We ran LAK on TaLa2SrO6 (R-3) (in the unit cell of SrLa2RuO6) and found that its electronic DOS in a window of about ±0.2 eV centered on the Fermi energy is 0.466 states/eV per atom.

When In2Ni2Co2CdMg (P-4m2) (at a pressure of 2 GPa) is calculated with PBEsol, the electronic DOS in a window of about ±0.2 eV centered on the Fermi energy is 0.638 states/eV per atom, the spin polarization ratio near the Fermi energy is 8.50 %, the largest atomic spin magnetic moment is 0.401 μB, the magnetocrystalline anisotropy energy (positive for an easy axis) is -0.006 meV atom⁻¹, the MCA energy density (+ easy axis, − easy plane) is -0.069 MJ/m³ and the orbital moment m_orb of the most strongly magnetic element is 0.039 μB.

We ran r²SCAN on Cu5AgNi2 (Pmm2) ([100] axis strained uniaxially by -3%) and found that its electronic DOS in a window of about ±0.2 eV centered on the Fermi energy is 0.483 states/eV per atom, its energy difference ΔE with respect to the unstrained lattice is 5.728 meV atom⁻¹ and its uniaxial stress (tension positive) is -5.468 GPa.

When AuCaAs (P-6m2) ([1-100] axis strained uniaxially by +1.2%) is calculated with r²SCAN, the electronic DOS in a window of about ±0.2 eV centered on the Fermi energy is 0.231 states/eV per atom, the Fermi velocity averaged over the Fermi surface is 4.307 10⁵ m/s, the energy difference ΔE with respect to the unstrained lattice is 0.900 meV atom⁻¹ and the uniaxial stress (tension positive) is 1.061 GPa.

When V2TaC2 (Immm) is calculated with rVV10, the electronic DOS in a window of about ±0.2 eV centered on the Fermi energy is 0.525 states/eV per atom.

We ran r²SCAN on TaTiO4 (I-4m2) (+0.8% (001) biaxial strain) and found that its electronic DOS in a window of about ±0.2 eV centered on the Fermi energy is 0.358 states/eV per atom, its spin polarization ratio near the Fermi energy is 80.67 %, its largest atomic spin magnetic moment is 0.678 μB, its energy difference ΔE with respect to the unstrained lattice is 1.429 meV atom⁻¹ and its average of the two in-plane principal stresses (tension taken as positive) is 2.512 GPa.

When Ca4Se3 (R-3m) (+0.5% (11-20) biaxial strain) is calculated with PBEsol, the electronic DOS in a window of about ±0.2 eV centered on the Fermi energy is 0.224 states/eV per atom, the energy difference ΔE with respect to the unstrained lattice is 0.329 meV atom⁻¹ and the average of the two in-plane principal stresses (tension taken as positive) is 0.408 GPa.

When Pt2Mo-type Ni2V (+1.2% (001) biaxial strain) is calculated with PBEsol, the electronic DOS in a window of about ±0.2 eV centered on the Fermi energy is 0.887 states/eV per atom, the Fermi velocity averaged over the Fermi surface is 3.404 10⁵ m/s, the energy difference ΔE with respect to the unstrained lattice is 4.505 meV atom⁻¹ and the average of the two in-plane principal stresses (tension taken as positive) is 5.205 GPa.

When Nb4Ta5 (Fmmm) ([010] axis strained uniaxially by -1.5%) is calculated with r²SCAN+SOC, the electronic DOS in a window of about ±0.2 eV centered on the Fermi energy is 1.298 states/eV per atom.

We ran PBEsol on CoIrZr6 (I4/mmm) and found that its electronic DOS in a window of about ±0.2 eV centered on the Fermi energy is 0.914 states/eV per atom, its spin polarization ratio near the Fermi energy is -12.73 % and its largest atomic spin magnetic moment is 0.962 μB.

We ran mBEEF on Zn2Ni4Hf3 (C2/m) and found that its electronic DOS in a window of about ±0.2 eV centered on the Fermi energy is 0.643 states/eV per atom.

We ran r²SCAN on ordered PbGe0.75Sn0.25 (Cmm2) and found that its electronic DOS in a window of about ±0.2 eV centered on the Fermi energy is 0.234 states/eV per atom.

When KAgCl3 (R-3c) (+1.6% biaxial strain in the (0001) plane, other dimensions held) is calculated with HSE06 (remark: doubtful: the run may have ended in a false, metastable or unconverged electronic or spin state), the electronic DOS in a window of about ±0.2 eV centered on the Fermi energy is 0.227 states/eV per atom.

When PbSn3 (I-42d) is calculated with PBEsol (remark: doubtful: the k-mesh, or the interpolation on it, may be too coarse), the electronic DOS in a window of about ±0.2 eV centered on the Fermi energy is 0.526 states/eV per atom.

We ran r²SCAN+D3(BJ) on Hf3S3Se2Te (P3m1) and found that its electronic DOS in a window of about ±0.2 eV centered on the Fermi energy is 0.177 states/eV per atom.

When Mo3Co3Pt2 (Pmm2) is calculated with r²SCAN, the electronic DOS in a window of about ±0.2 eV centered on the Fermi energy is 0.809 states/eV per atom, the spin polarization ratio near the Fermi energy is -25.40 % and the largest atomic spin magnetic moment is 2.046 μB.

When Pt2CoCr (P4/mmm) is calculated with HSE12s (remark: doubtful: the cell isn't fully relaxed), the electronic DOS in a window of about ±0.2 eV centered on the Fermi energy is 0.606 states/eV per atom, the spin polarization ratio near the Fermi energy is 28.29 % and the largest atomic spin magnetic moment is 3.683 μB.

When AlIn4NSb4 (R3m) is calculated with PBEsol, the electronic DOS in a window of about ±0.2 eV centered on the Fermi energy is 0.168 states/eV per atom.

When Ga2In2Se3Te3 (P2/m) is calculated with r²SCAN+D3(BJ), the electronic DOS in a window of about ±0.2 eV centered on the Fermi energy is 0.320 states/eV per atom.

We ran MS1 on Sn3IrCe (I4mm) (in the unit cell of CeIrGe3) and found that its electronic DOS in a window of about ±0.2 eV centered on the Fermi energy is 0.864 states/eV per atom, its spin polarization ratio near the Fermi energy is 63.49 % and its largest atomic spin magnetic moment is 0.816 μB.

When TiZnAl (P63/mmc) is calculated with HSE12s (remark: doubtful), the electronic DOS in a window of about ±0.2 eV centered on the Fermi energy is 0.218 states/eV per atom.

We ran HSE06 on Co2YP2 (P4/nmm) and found that its electronic DOS in a window of about ±0.2 eV centered on the Fermi energy is 0.277 states/eV per atom, its spin polarization ratio near the Fermi energy is -5.57 % and its largest atomic spin magnetic moment is 1.067 μB.

When IrPtNi3Al5 (P4mm) is calculated with LDA, the electronic DOS in a window of about ±0.2 eV centered on the Fermi energy is 0.337 states/eV per atom.

When L10 IrV is calculated with r²SCAN, the electronic DOS in a window of about ±0.2 eV centered on the Fermi energy is 1.042 states/eV per atom, the Fermi velocity averaged over the Fermi surface is 4.502 10⁵ m/s, the G_VRH is 126.7 GPa, the Young's modulus (Voigt–Reuss–Hill average) is 332.8 GPa, the elastic constant C11 is 524.8 GPa and the elastic constant C12 is 141.7 GPa.